At the harmonic transition-state theory on rev-vdW-DF2 level, the surface reaction SiCl3F* → SiCl2F* + Cl* over ZrSi2(021), Si-terminated, axes c < a < b (remark: this method missed its lab check on barriers; DFT didn't follow the whole path) shows a log₁₀ of the forward rate constant kf (s⁻¹) at 200 °C of 9.7, a log₁₀ of the forward rate constant kf (s⁻¹) at 300 °C of 10.1, a log₁₀ of the forward rate constant kf (s⁻¹) at 400 °C of 10.4, a log10 of the reverse rate constant in s⁻¹ at 300 °C, per site at unit coverages of -3.4 and a log10 of the reactive sticking coefficient at 300 °C of -3.3.
At the hybrid DFT (HSE06) level, Hf0.5Zr0.5O2:(Sr,Nb) in the polar Pca2₁ phase, on 6.25% and 12.5% of cation sites respectively (zero stress, single Hf13Zr13Nb4Sr2O64 SQS, single domain, axis 1 ∥ long axis, axis 3 ∥ P (fluorite reference)) (remark: not checked against measurements) shows a piezoelectric tensor element e33 of -1.42 C m⁻², a piezoelectric tensor element e31 of -3.08 C m⁻², a piezoelectric tensor element e32 of -2.30 C m⁻², a piezoelectric tensor element e15 of -0.33 C m⁻² and a piezoelectric tensor element e24 of 0.82 C m⁻².
According to PBEsol on r²SCAN+rVV10 geometries, a shorted capacitor of wurtzite Al0.67Sc0.33N (0001) between Pt(111) electrodes (8 cation planes thick, ordered alloy with zigzag chains of the rarer cation, fcc Pt strained to fit the film, abrupt single-domain model, with Ru in place of the metal of the electrode's first plane at its top interface) (remark: not checked against measurements; an electrode reconstructed; such voltages were far off in lab checks, mostly with the wrong sign) has a built-in bias from the top-minus-bottom electron barrier difference at zero electric displacement of -0.28 V.
At the rev-vdW-DF2//r²SCAN+rVV10 level, a neutral Sb atom on N's site in clean (10-10) surface of InN (cell cross-section 1.61 nm² parallel to the surface) (remark: r2SCAN+rVV10 missed its lab check) shows an E_seg (layer 6 → top layer), negative if favorable of -3.52 eV, an E_seg (layer 6 → layer 2), negative if favorable of -1.30 eV and a segregation energy from the sixth to the fourth atomic layer, negative if favourable of -0.13 eV.
At the RPBE ΔSCF on r²SCAN+rVV10 geometries level, a surface Ni atom (bonded to 4 Si, and to 2 C of the adsorbate; 0.2 Å above the adsorbate-free surface's top heavy atom) beside reacted Pt(MeCp)Me3 (split into C2H6Pt (on Ni and Si), C6H7 (on Ni and Si) and CH3 (on Si)) on clean (010) face of orthorhombic NiSi (Pnma, shortest axis b) (θ = 0.89 nm⁻²) (remark: its lab check passed, but had no case like this; the thin slab distorts; the surface is metastable, as it has a lower form; other products may be lower) shows a Ni 2p3/2 binding energy shift relative to the substrate peak of -0.72 eV.
According to r²SCAN + T-matrix and Boltzmann transport, S on O's site in α-Ga2O3 in R-3c (neutral, 1e20 defects/cm³, averaged over directions) (remark: this method missed its lab check) has a decrease in the lattice contribution to the thermal conductivity at 300 K of 10 % and a Δ(1/κ) at 300 K of 7.1 m K/kW.
At the rev-vdW-DF2//r²SCAN+rVV10 level, the reaction 1/2 S2(g) → S(surface) on initially bare Ag(111), after adsorbing 3.5 S per nm² (0.86 nm² cell) (remark: r2SCAN+rVV10 missed its lab check) shows a mean energy of reaction for building up this coverage from zero of -1.23 eV and a mean energy change of the reaction on going from 1.2 nm⁻² to this coverage of -1.21 eV.
According to hybrid DFT (HSE06), the Sc_Al-V_Al associate in w-AlN (total spin moment of 3 μB in the 0 charge state and 2 μB in the -1 charge state) (remark: the spin is unsure; such energies were too low in their lab check) has a vertical emission energy for radiative electron capture at charge state 0 of 3.10 eV, a vertical photoionization energy for electron emission from charge state -1 of 4.42 eV, a vertical emission energy for radiative capture of a hole by the defect in charge state -1 of 1.17 eV and a vertical optical ionization energy, hole to the valence band, initial charge state 0 of 2.49 eV.
According to rev-vdW-DF2, an ordered monolayer of the amine C8H19N (R-NH2 → RNH2*, R = octyl) on bare Ir(111) (4.49 molecules per nm², 2 per cell) (remark: not checked against measurements) has a Φ_bare of 5.79 eV.
According to r²SCAN on HSE06 geometries, Ge on Si's site next to Zr on Si's site in α-quartz SiO2 in P3221 (charge -1, spin 1/2, about C1 symmetry, nucleus: Zr with 5 O at 1.92 to 2.57 Å, part of the defect, 3.15 Å from the atom with the most spin) (remark: a lower, rearranged state exists; the isotropic part is numerically unsure by about 3 MHz; the isotropic part lacks core polarization; in a test radical the isotropic part was over 25% off the all-electron value) has a ⁹¹Zr Fermi contact term A_iso of -3.19 MHz.
According to RPBE on r²SCAN geometries, an excess Ge atom in non-crystalline Ni55W45 (starting positions at the largest voids, after relaxation, mean over sites) (remark: not checked against measurements; a learned potential made the glass; other atoms move most in some hops; some hops end in hardly any well) has an E_sol at the saddle point of the easiest hop, referenced to bulk Ge of 1.50 eV.
At the HSE06 on r²SCAN geometries level, an O atom (bonded to 3 In at 2.08 Å) in a-In–Ga–Zn–O with cation ratio In:Ga:Zn = 4:1:1 (defect-free, melt-quenched sample 7) (remark: such values missed their lab check; a learned potential made the glass) shows a C_Q(¹⁷O) of 5.94 MHz.
According to rev-vdW-DF2, the decomposition of surface-bound N2O to surface-bound NO and N on Rh(111) with 9.9 coadsorbed O atoms per nm² (1.01 nm² of surface per periodic cell) (remark: not checked against measurements; the layer rearranges into a higher form than its reference, and a lower one may exist; the search may have missed a lower arrangement of the layer) has a ΔEr (each adsorbed species calculated separately) of 0.29 eV.
According to hybrid DFT (HSE06), a Si dangling bond (backed by two Si and one Ge) near the interface of SiO2 on Si0.75Ge0.25(110) strained to Si (0.8 Å into the Si0.75Ge0.25 from interface 2, total charge 0, reaction: Si• + HF → Si-F + H) (remark: one path at one site in one model; not checked against measurements) has a reaction energy referenced to isolated reactants, with the products fully separated of 0.65 eV.
According to hybrid DFT (HSE06), the N_P-V_P associate in ZB InP (energetically preferred configuration in each charge state) has a relaxation volume (charge state -1, electron reservoir at the VBM) of -48.0 Å³, an Ω_rel for q = -1 with EF at the conduction-band minimum of -62.1 Å³, a lower bound over defect orientations of the formation energy change per unit tensile biaxial strain in the (001) plane, charge -1, Fermi level at VBM of 106 meV/%, a largest (most positive) strain derivative of the formation energy among defect orientations, (001) biaxial tension, charge state -1, Fermi level at the valence band maximum of 349 meV/%, a dE_f/dε for uniaxial stress ∥ [110] (ε > 0 in tension, q = -1, EF = E_VBM, min. over orientations) of 44 meV/% and a max ∂E_form/∂ε for [110] uniaxial stress, tension positive, maximum taken over orientations, charge state q = -1, εF = VBM of 174 meV/%.
At the PBE0-D3(BJ)/SMD//B3LYP-D4 level, Si-C bond cleavage of the Si(OH)3-C2H5 cluster by the HF2⁻ anion in aqueous solution (pristine or plasma-exposed low-k film model) (1 M etchant, 3 more waters treated explicitly, associative channel) (remark: this method missed its lab check) shows a ΔGRC relative to isolated reactants (T = 25 °C) of 6.0 kJ/mol, a first transition-state free energy referenced to the reactants at infinite separation (silicon–fluorine bond formation, 25 °C) of 69.7 kJ/mol, a relative Gibbs energy of the intermediate adduct (25 °C, separated reactants taken as zero) of 54.0 kJ/mol, a ΔG of TS2 vs. separated reactants (Si–C cleavage + H transfer, 25 °C) of 161.1 kJ/mol and a relative Gibbs energy of the post-reaction complex (25 °C, separated reactants as zero) of -90.2 kJ/mol.
According to LAK on r²SCAN geometries, an H atom (of a hydroxyl; nearest O at 0.973 and 2.21 Å; its O has Ga at 1.95 Å (which has 5 O), Ga at 2.06 Å (5 O), In at 2.39 Å (6 O)) at interstitial H (charge +1; as a hydroxyl; nearest metals Ga at 2.3 Å, Ga at 2.4 Å, In at 2.8 Å, Ga at 3.0 Å and Ga at 3.0 Å) in amorphous indium gallium oxide with an atomic In:Ga ratio of 1:2 (remark: such values missed their lab check, which had only other elements; a learned potential made the glass) has a nuclear quadrupole coupling constant C_Q of ²H of 0.276 MHz and an EFG tensor asymmetry of 0.08.
At the r²SCAN on HSE06 geometries level, the F_O-F_O associate in sinoite (Si2N2O) (charge -1, spin 1/2, about Cs symmetry, nucleus: N with 3 Si at 1.71 to 1.80 Å, 1.8 Å from the atom with the most spin, mean of 2 alike) (remark: this charge is never the stable one) shows a quadrupolar coupling constant CQ for nitrogen-14 of -2.14 MHz and a local spin population from Voronoi analysis of 0.052 electrons.
At the LC-ωPBE-D3(BJ)/SMD//B3LYP-D4 with no outer waters level, the formation of [Mo(C6H6O7)(OH)2(H2O)] from [Mo(OH)4(H2O)2] and C6H8O7 in aqueous solution with release of 3 H2O (ligand, in any protonation state: citrate) (remark: not checked against measurements, and ωB97M-V/SMD's mean absolute error on binding constants is 9.3 log units) shows a log10(Keq) at T = 25 °C of 14.3.
According to TASK on r²SCAN geometries, MgZnO2:Hf (space group Pmc2₁) with Hf substituting 6.25% of Mg, [Hf_Mg] = 1.3×10²¹ cm⁻³ (ordered alloy, neutral dopants in a periodic supercell, undoped r2SCAN lattice parameters, without SOC) (remark: the same calculation in HSE06 missed its lab check) has a calculated change in the gap between the host-like VBM and CBM on doping of -0.208 eV.
At the r²SCAN on HSE06 geometries level, the Ge_Al-Si_Al associate in α-Al2O3 in R-3c (charge +1, spin 1/2, about C1 symmetry, nucleus: Si with 6 O at 1.73 to 1.88 Å, part of the defect, 3.69 Å from the atom with the most spin) (remark: this charge is never the stable one; the isotropic part lacks core polarization) shows an isotropic part of the ²⁹Si hyperfine tensor of -16.9 MHz and an anisotropic ²⁹Si hyperfine constant b (A∥ = a + 2b) of -0.80 MHz.
At the HISS level, missing O atom with S added, near the boundary of amorphous La2O3 on amorphous SiO2 (in the amorphous La2O3, 0.5 Å away from interface 1) (remark: one site in one model; a metastable level in HSE06; includes a wider rearrangement of the stack; its depth differs with its charge; the same calculation in HSE06 missed its lab check) shows a (-1/-2) charge transition level above the VBM of amorphous La2O3 of 3.58 eV.
At the rev-vdW-DF2 level, the band of the C-C stretch of CH3 bonded to C (mixed with the rock of CH3 bonded to C; the 2nd highest in wavenumber of 3 such; one mode per cell) at the reacting site after the step SiH3(NiPr2) → SiH3* + NiPr2* on bare (110)-oriented Mo (cell covering 1.1 square nanometres) (remark: such values missed their lab check in r2SCAN+rVV10; the product may have lower forms) shows a harmonic normal-mode frequency of 812 cm^-1.
At the LAK on r²SCAN geometries level, the O atom (of those within 4 Å) whose 1s level changes most at interstitial H (charge -1) in a-In–Ga–Zn–O with cation ratio In:Ga:Zn = 1:4:1 (remark: such values missed their lab check; a learned potential made the glass; some sites include a lasting rearrangement of the glass; most sites probably have a lower form) shows a mean absolute ¹⁷O NQCC (C_Q) for the 3 sites with a first coordination shell of 2 In and 1 Ga of 4.98 MHz, a mean absolute ¹⁷O NQCC (C_Q) for the 4 sites with a first coordination shell of 1 In and 2 Ga of 4.00 MHz and an average of abs(C_Q) for oxygen-17 over the 4 sites where it is bound to 1 In, 2 Ga and 1 Zn of 2.57 MHz.